Tl₂BaMoCl₈ in P2/m by r²SCAN+U+rVV10 → distance to the next valence band of its spin 0.13 eV
Ba3TiMo2O9 in C2 by r²SCAN+U → distance to the next valence band of its spin 0.01 eV
Pr₃RuO₇ in Amm2 by DFT (r2SCAN) → distance to the next valence band of its spin 0.01 eV
Ba₂PbYbO₆ in P1̄ by DFT (r2SCAN) → distance to the next valence band of its spin 0.01 eV
Sr₂CeInS₅ in Cmc2₁ by r²SCAN+rVV10 → distance to the next valence band of its spin 0.00 eV, distance to the valence top of the other spin 1.90 eV
Rb₂FeSe₂ in Ibam by r²SCAN+rVV10 → distance to the next valence band of its spin 0.00 eV
CuFeAlO₄ in C222₁ by r²SCAN+U → distance to the next valence band of its spin 0.06 eV
CaFe₅O₇ in P2₁/m by r²SCAN+U → distance to the next valence band of its spin 0.00 eV
CuIn₂S₄ in Imma by DFT (r2SCAN) → distance to the next valence band of its spin 0.01 eV
K₂LiCuF₆ in Fm3̄m by DFT (r2SCAN) → distance to the next valence band of its spin 0.15 eV
K₂Sc₂UTe₆ in C2/m by r²SCAN+rVV10 → distance to the next valence band of its spin 0.21 eV
Li₅MnOF₅ in P6̄m2 by r²SCAN+U → distance to the next valence band of its spin 0.07 eV
Rb3CeBi2S6 in C2/m by r²SCAN+rVV10 → distance to the next valence band of its spin 1.64 eV, distance to the valence top of the other spin 1.66 eV
Cu(VO)₂(PO₄)₂ in P2₁/c by r²SCAN+U → distance to the next valence band of its spin 0.00 eV
SrEuF4 in P4/mmm by DFT (r2SCAN) → distance to the next valence band of its spin 0.04 eV
Ce2Hf2O7 in Fd-3m by r²SCAN+U → distance to the next valence band of its spin 0.00 eV, distance to the valence top of the other spin 2.50 eV